Simulation summary

Calculations on the reaction Si-N + HF → Si-F + H-N of one molecule with one Si-N bond in amorphous Si4O5N2 network (3 typical bonds, averaged) with PBE0-D3(BJ) on r2SCAN+rVV10 geometries (remark: barely checked against measurements; a learned potential made the glass; probably about 0.2 eV too low, to judge by coupled cluster on molecules; at some sites the attacked bond doesn't fully break; at some sites a higher saddle may lie on the way) yield a saddle-point energy (isolated molecule + pristine glass taken as zero) of 1.02 eV and an E_TS − E(lowest state of the molecule beside the bond) of 1.42 eV. Calculations on the perovskite modification of SrTiO3 ((001) film coherently strained to SrVO3, space group I4cm, pseudocubic axes with a ≤ b) with DFT-PBEsol (remark: not checked against measurements) yield an a of 3.811 Å, a cell length b of 3.811 Å, a cell parameter along the c axis of 3.986 Å, a cell volume per formula unit of 57.89 Å3 and a mean bridging-anion bond angle between neighbouring octahedra of 168.8 degrees. With r2SCAN on r2SCAN+rVV10 geometries, we obtain for a surface Ga atom (bonded to 4 O; 4.7 Å below the adsorbate-free surface's top heavy atom) beside intact adsorbed TaCl5 on amorphous InGaZnO4 surface at a coverage of 6.9 OH per nm² (θ = 0.86 nm⁻²) (remark: one small patch, and a learned potential made the glass; the surface is metastable, as it has a lower form; at best metastable, as a reacted form is lower; a bond of the surface opens) an atoms-in-molecules (AIM) charge on Ga in the ground state of 1.91 e and a Bader atomic charge q(Ga) in the core-hole final state, hole charge counted of 2.29 e. With PBEsol (partly with r2SCAN force constants) + T-matrix and Boltzmann transport, we obtain for a boron-for-indium substitution (BIn) in bixbyite In2O3 (In site symmetry C2, defect charge 0, B off-site (interstitial + vacancy type), N_def = 1e20 cm^-3) (remark: the same calculation in r2SCAN missed its lab check) a κ_ph at room temperature for a 20 nm phonon-boundary scattering length of 2.88 W/m·K, a κ_ph at room temperature for a 100 nm phonon-boundary scattering length of 4.25 W/m·K and a κ_ph at room temperature for a 1000 nm phonon-boundary scattering length of 6.70 W/m·K. With r2SCAN+rVV10, we obtain for epitaxial W strained to the in-plane lattice of Au(110) (overlayer coverage Θ = 1 monolayer) a work function of 4.73 eV, a shortest bond from the contact layer to a substrate Au atom of 2.69 Å, a q_Bader per atom (first layer) of 0.73 e, a magnitude of the Hirshfeld spin moment per top-layer atom of 0.80 μB and a top-layer d-band center, ε_d − E_F of -0.35 eV. Calculations on sulfur adatom on a clean molybdenum (110) surface (θ = 0.89 nm⁻²) with r2SCAN+rVV10 yield a q_ads (Bader, net) of -0.91 e, an adsorption-induced work function change of 0.05 eV and an absolute net spin population of the adsorbate from Hirshfeld analysis of 0.00 μB. With DFT-PBEsol, we obtain for Ag_4/AlN(10-10) (clean surface) (unreacted adsorbed state) (remark: the same calculation in r2SCAN+rVV10 missed its lab check) an energy of the heaped or upright form less the flat-lying form of 0.53 eV. Calculations on Mo(CO)6 adsorbed on a full inhibitor layer of hexanethiol (bound by HexSH + OH* → C6H13S* + H2O; 4.5 per nm²), less one molecule per cell, on a-Al2O3 with a surface OH coverage of 7.2 per nm² (1.11 nm² of surface per supercell) with optB88-vdW//r2SCAN+rVV10 (remark: not checked against measurements; one patch of a glass that a learned potential made; the slab has a lower form) yield an adsorption energy of the intact molecule, negative when bound of -0.73 eV.